- CoSi3Th2 (space group P6/mmm): r²SCAN formation enthalpy -0.79 eV per atom
- Pd4InSb12 (space group Im-3): r²SCAN formation enthalpy -0.22 eV per atom
- CoS2V (space group P3m1): r²SCAN formation enthalpy -0.82 eV per atom
- Cs2O9Sn3Ti (space group P6_3/m): r²SCANh formation enthalpy -1.99 eV per atom
- Al2Mn2Si2Zn (space group I4/mmm): r²SCAN formation enthalpy -0.21 eV per atom
- Yb3Pt4 (space group R-3): r²SCAN formation enthalpy -1.10 eV per atom
- cesium tetraiodomercurate (Cs2HgI4) (space group P2_1/m): r²SCAN formation enthalpy -1.22 eV per atom
- BF2N2P (space group P2_1): optB86b-vdW formation enthalpy -1.62 eV per atom
- ferrous chloride (FeCl2) (space group P6_3/mmc): r²SCAN+rVV10 formation enthalpy -1.05 eV per atom [measured: FeCl2 (R-3m): formation enthalpy = -342 kJ/mol (298 K)]
- Cs2MnO7P2 (space group Cm): r²SCAN+U formation enthalpy -2.50 eV per atom
- Ba2O5Sr3 (space group I4/mmm): r²SCAN+rVV10 formation enthalpy -2.93 eV per atom
- FeO6RuZn2 (space group R3): r²SCAN+U formation enthalpy -1.49 eV per atom
- Lu5Ni13 (space group R-3m): GGA-PBE formation enthalpy -0.45 eV per atom
- YRuCuP2 (space group P4/nmm), no spin: r²SCAN formation enthalpy -0.93 eV per atom
- Rb4RaPu3O12 (space group Cm): r²SCAN+rVV10 formation enthalpy -2.61 eV per atom
- CGaTa3 (space group Pm-3m), spin-unpolarized: r²SCAN formation enthalpy -0.07 eV per atom